Computed values

When thermal ALD of Mo on Mo(111) from MoO2(acac)2, then O3, then H2 (doses: 10 Pa for 2 s then 100 Pa for 10 s then 100 Pa for 10 s, with 5 s purges, acac: acetylacetonate) is calculated with a mean-field microkinetic model on rev-vdW-DF2 (worse than guessing on published processes) (remark: this model missed its lab check; the precursor already loosens a ligand as it lands; the model has no sink for the precursor's carbon, so any that stays limits growth; no sign that the precursor is stable; a real surface may go on oxidising; saturation is unsure, as dense layers rebuild the surface; rests on which adsorbates are assumed to crowd each other; the precursor may go on decomposing, so the real window may end far lower; the film may be impure; by-products leave only because the model's crowding weakens their binding), the ALD window upper limit (scan range 50–400 °C) is 400 °C.

We ran a mean-field microkinetic model on rev-vdW-DF2 (worse than guessing on published processes) on the Ir(cod)Cp/purge/H2O/purge cycle for thermal ALD of Ir on Ir(100) (doses: 10 Pa for 2 s then 100 Pa for 10 s, with 5 s purges, cod: 1,5-cyclooctadiene) (remark: this model missed its lab check; the model has no sink for the precursor's carbon, so any that stays limits growth; no sign that the precursor is stable; rests on which adsorbates are assumed to crowd each other; the precursor may go on decomposing, so the real window may end far lower; the film may be impure) and found that its ALD window upper limit (scan range 50–400 °C) is 400 °C.

We ran a mean-field microkinetic model on r2SCAN+rVV10//rev-vdW-DF2 (worse than guessing on published processes) on thermal ALD of TiN on N/Ti-terminated TiN(100) from Ti(CH3)2Cp2, then (CH3)2NNH2 (doses: 10 Pa for 2 s then 100 Pa for 10 s, with 5 s purges) (remark: this model missed its lab check; the model lacks some of a nitride's states, so a lack of growth may be false; the model has no sink for the precursor's carbon, so any that stays limits growth; no sign that the precursor is stable) and found that its ALD window upper limit (scan range 50–400 °C) is 300 °C.